Relaxed structures from a DFT study of C on Si's site near the interface of SiO2 on the polar faces of 4H-SiC (model 3)

They can include metastable forms and reference structures, such as a clean host or a free molecule. Learned potentials proposed many of the starting structures, and made any amorphous part.

A periodic cell (C183H16O124Si237, charge +1, net moment 1 μB), relaxed in HSE06:
560
Lattice="10.6704 11.089 0 -11.524 11.089 0 -0.2774 0.1456 26.3739" pbc="T T T"
C 4.129 4.5 0.618
C 3.286 7.493 0.636
C 3.684 15.574 0.619
C 2.848 18.56 0.589
C -0.966 3.016 0.736
C -5.592 9.635 0.685
C 5.51 9.656 0.696
C -3.497 11.873 0.682
C 7.608 11.883 0.675
C -6.495 12.613 0.707
C 4.599 12.616 0.717
C -1.397 14.101 0.742
C -4.385 14.854 0.685
C 6.7 14.852 0.69
C 0.038 0.054 0.751
C 1.958 2.183 0.75
C 1.161 5.224 0.754
C -1.801 5.969 0.79
C -4.79 6.703 0.772
C 6.317 6.717 0.776
C 0.337 8.174 0.8
C -2.585 8.978 0.815
C 8.513 8.978 0.829
C -8.685 10.408 0.834
C 2.406 10.415 0.836
C -0.394 11.145 0.754
C 1.527 13.273 0.762
C 0.723 16.308 0.759
C -2.228 17.057 0.809
C -0.094 19.26 0.801
Si -7.809 13.84 1.241
Si -1.323 1.267 1.282
Si 0.729 3.499 1.343
Si -2.251 4.244 1.325
Si 2.87 5.741 1.285
Si -3.072 7.203 1.349
Si -6.09 7.933 1.31
Si 5.024 7.951 1.327
Si -6.911 10.881 1.285
Si 4.182 10.889 1.296
Si -1.757 12.353 1.283
Si -4.788 13.115 1.317
Si 6.307 13.116 1.322
Si 3.282 13.837 1.256
Si -2.674 15.332 1.334
Si -5.669 16.074 1.313
Si 5.412 16.067 1.315
Si 2.434 16.823 1.276
Si -0.104 6.457 1.371
Si 2.027 8.667 1.392
Si -0.869 9.446 1.411
Si -3.924 10.177 1.373
Si 7.18 10.188 1.375
Si 0.296 14.586 1.352
Si -0.533 17.545 1.382
Si -3.491 18.295 1.367
Si 1.604 19.743 1.374
Si -1.293 20.535 1.417
Si -9.897 11.632 1.624
Si 1.193 11.635 1.629
C 0.747 3.498 3.233
C -2.245 4.237 3.217
C 2.887 5.731 3.188
C -3.083 7.215 3.232
C -6.092 7.938 3.204
C 5.015 7.946 3.214
C -3.934 10.16 3.242
C 7.169 10.165 3.247
C -6.929 10.885 3.199
C 4.166 10.889 3.207
C -1.797 12.365 3.205
C 9.303 12.365 3.203
C -4.797 13.111 3.204
C 6.3 13.109 3.207
C 3.293 13.849 3.178
C -7.801 13.85 3.167
C 0.318 14.588 3.241
C -2.67 15.326 3.225
C -5.662 16.071 3.2
C 5.427 16.066 3.202
C 2.456 16.818 3.186
C -3.506 18.306 3.246
C -0.099 6.459 3.252
C 2.039 8.67 3.271
C -0.922 9.427 3.285
C -0.525 17.549 3.263
C 1.614 19.753 3.262
C -1.346 20.516 3.292
C -9.909 11.631 3.414
C 1.185 11.633 3.418
Si 2.459 4 3.829
Si -3.524 5.474 3.836
Si 4.587 6.217 3.835
Si -4.378 8.43 3.848
Si -5.225 11.386 3.847
Si -3.086 13.599 3.84
Si 8.012 13.597 3.838
Si -6.087 14.345 3.82
Si 5.008 14.343 3.826
Si 2.029 15.09 3.836
Si -3.946 16.565 3.845
Si 4.154 17.302 3.837
Si 0.311 1.792 3.906
Si -0.534 4.735 3.857
Si 1.609 6.945 3.87
Si -1.374 7.697 3.876
Si 6.728 8.436 3.858
Si -7.356 9.168 3.862
Si 3.743 9.171 3.867
Si 0.764 9.888 3.948
Si -2.221 10.653 3.872
Si 8.881 10.654 3.878
Si 5.874 11.387 3.852
Si -8.179 12.136 3.884
Si 2.915 12.137 3.893
Si -0.119 12.883 3.911
Si -0.96 15.826 3.869
Si 1.184 18.033 3.876
Si -1.796 18.787 3.888
Si 0.343 20.974 3.947
C 2.462 3.999 5.729
C -0.527 4.738 5.749
C -3.521 5.474 5.731
C 4.59 6.218 5.728
C -4.379 8.428 5.739
C 6.725 8.431 5.749
C -5.225 11.384 5.74
C 5.875 11.383 5.745
C -3.088 13.603 5.737
C 8.01 13.599 5.735
C -6.081 14.346 5.718
C 5.016 14.343 5.724
C 2.035 15.09 5.738
C -3.944 16.566 5.738
C 4.159 17.304 5.732
C 0.32 1.785 5.784
C 1.611 6.951 5.759
C -1.381 7.697 5.763
C -7.359 9.173 5.757
C 3.741 9.175 5.758
C 0.758 9.903 5.817
C -2.232 10.65 5.762
C 8.87 10.648 5.769
C -8.195 12.133 5.769
C 2.902 12.134 5.776
C -0.108 12.878 5.789
C -0.952 15.83 5.761
C 1.185 18.041 5.768
C -1.803 18.786 5.777
C 0.335 20.989 5.82
Si -2.235 4.241 6.349
Si -4.8 13.112 6.347
Si -5.655 16.073 6.345
Si 5.439 16.071 6.349
Si 0.756 3.511 6.376
Si 2.889 5.72 6.363
Si -0.098 6.465 6.375
Si -3.093 7.201 6.359
Si -6.085 7.936 6.369
Si 5.018 7.937 6.368
Si 2.041 8.671 6.399
Si -0.958 9.417 6.403
Si -3.943 10.149 6.366
Si 7.159 10.15 6.374
Si -6.927 10.892 6.38
Si 4.173 10.895 6.383
Si -9.913 11.641 6.402
Si 1.183 11.644 6.402
Si -1.813 12.375 6.381
Si 9.287 12.373 6.384
Si 6.299 13.11 6.351
Si -7.782 13.861 6.362
Si 3.314 13.863 6.37
Si 0.331 14.604 6.387
Si -2.66 15.333 6.359
Si 2.46 16.81 6.378
Si -0.521 17.555 6.393
Si -3.514 18.291 6.371
Si 1.615 19.759 6.412
Si -1.379 20.505 6.416
C -2.226 4.244 8.23
C -3.087 7.204 8.24
C -4.801 13.109 8.229
C 6.297 13.107 8.236
C -7.788 13.858 8.241
C -2.652 15.338 8.242
C -5.657 16.076 8.229
C 5.437 16.072 8.236
C 0.76 3.509 8.262
C 2.886 5.723 8.25
C -0.094 6.476 8.261
C -6.09 7.933 8.257
C 5.014 7.935 8.255
C 2.036 8.677 8.284
C -0.956 9.423 8.29
C -3.942 10.141 8.253
C 7.16 10.141 8.263
C -6.936 10.89 8.262
C 4.165 10.893 8.264
C -9.919 11.642 8.296
C 1.178 11.645 8.295
C -1.808 12.371 8.256
C 9.29 12.368 8.261
C 3.308 13.862 8.251
C 0.335 14.604 8.276
C 2.456 16.814 8.268
C -0.516 17.566 8.283
C -3.508 18.293 8.255
C 1.608 19.765 8.302
C -1.378 20.51 8.308
Si -3.939 3.753 8.834
Si -4.367 14.843 8.833
Si 2.043 2.281 8.907
Si -0.951 3.002 8.869
Si 4.16 4.486 8.867
Si 1.179 5.236 8.88
Si -1.806 5.976 8.857
Si -4.791 6.712 8.859
Si 6.311 6.712 8.864
Si 3.31 7.44 8.897
Si 0.327 8.2 8.915
Si -2.656 8.915 8.908
Si -5.653 9.656 8.879
Si 5.448 9.658 8.881
Si -8.64 10.403 8.918
Si 2.458 10.405 8.902
Si -0.536 11.149 8.922
Si 10.564 11.148 8.934
Si -3.515 11.871 8.856
Si 7.585 11.87 8.868
Si -6.517 12.622 8.861
Si 4.579 12.628 8.868
Si 1.615 13.374 8.916
Si -1.377 14.093 8.873
Si 3.726 15.579 8.886
Si 0.754 16.329 8.914
Si -2.223 17.07 8.883
Si 2.879 18.528 8.923
Si -0.096 19.286 8.949
Si -3.079 20.005 8.924
C -3.931 3.755 10.701
C -1.794 5.979 10.735
C -4.784 6.716 10.736
C -3.52 11.859 10.728
C 7.58 11.857 10.745
C -6.524 12.619 10.741
C -4.365 14.848 10.7
C -5.207 17.806 10.744
C -0.114 0.069 10.848
C -0.949 2.992 10.752
C 1.172 5.241 10.767
C 3.299 7.435 10.802
C 0.331 8.216 10.828
C -2.644 8.905 10.82
C -5.656 9.649 10.764
C 5.443 9.651 10.766
C -8.645 10.412 10.817
C 2.455 10.412 10.799
C -0.542 11.158 10.831
C 4.569 12.628 10.751
C -9.475 13.378 10.813
C 1.619 13.381 10.824
C -1.376 14.084 10.752
C -7.37 15.573 10.754
C 3.717 15.581 10.779
C 0.748 16.334 10.813
C -2.207 17.076 10.768
C 2.868 18.526 10.833
C -3.069 19.995 10.839
C -0.091 19.303 10.87
Si -2.213 4.249 11.308
Si -5.224 4.988 11.296
Si -4.801 13.11 11.271
Si 6.297 13.112 11.28
Si -2.645 15.339 11.305
Si -5.653 16.08 11.303
Si 0.744 3.519 11.38
Si 2.873 5.695 11.404
Si -0.103 6.478 11.384
Si -3.079 7.16 11.415
Si -6.077 7.919 11.383
Si 5.02 7.921 11.375
Si 2.043 8.695 11.432
Si -3.944 10.139 11.375
Si 7.153 10.135 11.391
Si -6.924 10.892 11.385
Si 4.172 10.898 11.377
Si -9.921 11.659 11.443
Si 1.176 11.654 11.428
Si -1.859 12.385 11.421
Si 9.244 12.385 11.438
Si -7.753 13.862 11.439
Si 0.311 14.609 11.408
Si -3.503 18.251 11.437
Si -9.05 8.703 11.495
Si -0.951 9.443 11.491
Si 3.334 13.873 11.463
Si 2.443 16.795 11.473
Si -0.514 17.571 11.464
Si -1.375 20.53 11.518
C -2.171 4.266 13.146
C -5.238 4.994 13.111
C -4.806 13.091 13.081
C 6.293 13.093 13.091
C -2.621 15.352 13.128
C -5.682 16.095 13.131
C -3.956 10.113 13.25
C 0.728 3.537 13.26
C 2.86 5.671 13.328
C -0.089 6.5 13.268
C -3.071 7.112 13.339
C -6.07 7.884 13.257
C 5.012 7.887 13.253
C 7.134 10.106 13.272
C -6.902 10.887 13.27
C 4.188 10.898 13.255
C -9.924 11.704 13.337
C 1.177 11.688 13.308
C -1.915 12.398 13.35
C 0.28 14.616 13.289
C -9.018 8.737 13.435
C 2.081 8.763 13.388
C 9.19 12.402 13.384
C -7.711 13.868 13.406
C 3.37 13.881 13.443
C 2.435 16.774 13.434
C -0.492 17.585 13.385
C -3.503 18.202 13.369
C -0.944 9.468 13.451
C -1.371 20.559 13.481
Si -0.543 4.793 13.836
Si 4.589 6.153 13.834
Si 6.724 8.344 13.85
Si -4.356 8.355 13.825
Si -5.194 11.427 13.766
Si 5.894 11.429 13.764
Si -0.188 12.894 13.834
Si -3.244 13.751 13.847
Si 0.241 1.839 13.865
Si -2.814 2.665 13.861
Si -3.559 5.278 13.865
Si 1.614 6.963 13.857
Si 3.849 9.181 13.931
Si -8.156 12.12 13.905
Si 2.931 12.123 13.903
Si -5.874 14.394 13.868
Si 5.224 14.4 13.877
Si -1.013 15.856 13.885
Si -3.991 16.361 13.874
Si 4.205 17.232 13.855
Si 2.427 3.927 13.953
Si -1.38 7.692 13.966
Si -7.238 9.166 13.959
Si -2.321 10.666 13.983
Si 8.773 10.663 14.004
Si 1.962 15.011 14.035
Si 1.22 18.097 14.036
Si -1.812 18.78 14.014
Si -10.295 10.013 14.07
Si 0.792 10.006 14.051
C -3.931 3.746 15.095
C -4.371 14.826 15.093
O 1.714 7.39 15.414
H -1.37 7.634 15.445
O -4.381 8.24 15.449
O -5.055 11.648 15.382
O 6.01 11.642 15.382
O -0.322 12.952 15.447
O 0.101 2.066 15.481
O -0.661 4.99 15.503
O 4.622 5.942 15.479
O 6.627 8.184 15.478
O -8.087 11.936 15.531
O 2.994 11.931 15.526
O -1.319 15.915 15.516
O 4.424 17.012 15.465
H -1.833 18.75 15.496
O 2.198 3.687 15.599
O -6.858 9.138 15.589
O 4.197 9.193 15.558
O -2.63 10.666 15.619
O 8.441 10.659 15.639
O -10.108 10.297 15.715
O 0.998 10.26 15.691
O 1.63 14.722 15.667
O 1.333 18.299 15.674
H -3.934 3.739 16.179
H -4.364 14.807 16.178
Si -3.973 11.085 16.443
Si 7.088 11.084 16.445
Si 1.157 2.769 16.479
Si -5.534 8.727 16.474
Si 5.479 8.754 16.467
Si 0.599 13.734 16.512
Si -9.128 11.292 16.586
Si 1.966 11.253 16.568
Si -0.333 5.101 17.055
Si 4.523 6.102 17.054
Si -1.009 15.963 17.099
Si 4.277 17.122 17.059
Si 1.425 17.852 17.226
O -4.786 9.931 17.26
O 6.268 9.925 17.258
O 1.292 12.53 17.329
O -9.777 12.615 17.3
O 0.398 3.754 17.532
O 2.903 5.928 17.493
O 0.754 6.33 17.474
O -5.866 7.51 17.485
O 5.01 7.571 17.49
O -3.59 12.248 17.477
O 7.451 12.264 17.464
O -0.41 14.514 17.504
O 0.156 16.96 17.495
O 2.743 16.977 17.482
O 2.709 10.483 17.777
O -8.428 10.561 17.828
O 5.054 15.921 17.793
O -6.316 15.979 17.82
O -1.54 5.599 17.987
C 1.901 6.527 17.968
O -2.202 16.56 18.027
O 1.38 18.939 18.421
O -4.623 14.265 18.822
Si -3.975 12.784 18.927
O 2.033 7.303 18.972
Si 7.15 12.726 18.959
O 6.595 14.242 19.01
Si -5.909 15.172 19.167
Si 5.273 15.159 19.197
Si -8.563 10.527 19.44
Si 2.634 10.478 19.387
Si -1.913 17.334 19.45
O -1.029 18.708 19.444
Si -1.469 6.255 19.485
O -0.57 7.628 19.515
O -7.137 14.241 19.645
O 4.028 14.216 19.625
O 6.077 11.744 19.684
O -5.03 11.807 19.683
Si 0.469 19.284 19.728
O 1.239 9.676 19.753
O -9.974 9.808 19.849
O 8.551 12.641 19.766
O -2.611 12.827 19.799
O -2.957 6.629 19.919
O -7.297 9.623 19.917
O 3.875 9.559 19.878
Si 0.883 8.132 19.966
O -3.373 17.745 19.999
O -8.531 12.017 20.097
O 2.642 11.956 20.055
O -5.139 5.197 20.327
O -5.553 16.26 20.297
O -0.707 5.159 20.407
O -1.136 16.235 20.365
O -5.231 7.865 20.456
O 5.84 7.793 20.577
Si -4.353 6.544 20.742
Si -7.735 13.249 20.789
Si 3.403 13.225 20.756
Si -4.759 17.574 20.796
Si -6.333 8.924 21.01
Si 4.764 8.896 21.061
O 0.941 18.687 21.168
Si -5.278 11.69 21.291
Si 5.838 11.659 21.296
Si 8.627 12.697 21.374
Si -2.532 12.832 21.408
O 1.195 7.685 21.466
O -5.517 10.147 21.712
O 5.57 10.128 21.746
O -6.548 12.604 21.677
O 4.58 12.591 21.671
O 2.474 14.095 21.74
O -1.626 3.089 21.803
O -8.627 14.156 21.779
Si -1.175 15.588 21.842
Si -0.76 4.432 21.861
O -2.159 14.313 21.892
O -7.271 8.093 22.017
O 9.674 11.644 21.985
O -1.452 11.788 21.997
O -3.973 12.346 21.985
O 7.165 12.291 21.967
O 2.743 5.73 22.135
O 3.731 8.164 22.058
O 2.366 16.751 22.081
O -3.976 6.415 22.308
Si 2.055 18.331 22.289
Si 2.435 7.292 22.445
O 0.263 15.2 22.428
O -4.412 17.347 22.36
O 0.685 4.15 22.488
Si 1.863 15.309 22.616
Si 2.285 4.263 22.666
O -1.536 5.431 22.83
O -1.836 16.697 22.794
O 8.814 9.542 23.285
O -2.356 9.683 23.276
Si -2.892 6.013 23.426
Si -3.261 17.021 23.439
Si 9.512 10.995 23.45
Si -1.615 11.112 23.453
O 1.622 18.65 23.853
O 2.008 7.605 23.991
O -11.215 11.046 24.118
O -0.141 11.088 24.113
O 2.731 4.206 24.231
O -2.379 7.305 24.225
O 2.266 15.249 24.197
Si -3.012 8.75 24.423
O 8.572 11.832 24.446
O -2.973 18.301 24.354
Si -3.469 19.802 24.448
O -3.495 5.04 24.53
O 6.447 8.701 24.515
O -2.518 11.968 24.473
O -3.67 15.872 24.469
O -4.611 8.582 24.552
O 4.804 15.09 24.648
O -6.212 15.301 24.611
O -7.104 9.056 24.686
O 3.959 9.132 24.725
O -5.117 11.049 24.672
O 5.906 11.178 24.704
O -4.507 13.468 24.695
O 6.849 13.577 24.668
O 4.086 6.434 24.789
O 3.662 17.437 24.766
Si 3.937 4.85 25.133
Si -7.906 7.685 25.052
Si 3.192 7.754 25.137
Si 3.472 15.859 25.12
Si -5.693 9.631 25.21
Si 5.378 9.724 25.217
Si -3.956 12.065 25.209
Si 7.169 12.1 25.197
Si -4.759 14.949 25.206
Si 6.308 14.969 25.218
Si -10.697 11.486 25.574
Si 0.389 11.499 25.576
O 1.367 1.967 25.724
O 0.938 13.064 25.736
O -2.532 9.414 25.806
O 8.562 9.381 25.817
O -9.35 10.555 25.8
O 1.732 10.559 25.803
H -1.21 3.182 26.012
H 0.835 5.363 26.031
H -6.762 12.741 25.983
H 4.322 12.747 25.993
H -1.639 14.275 26.019
H 0.389 16.446 26.035
H -2.046 6.133 26.075
H -5.05 6.844 26.052
H 6.059 6.872 26.055
H 0.066 8.334 26.078
H -2.476 17.222 26.094
H -0.376 19.415 26.078
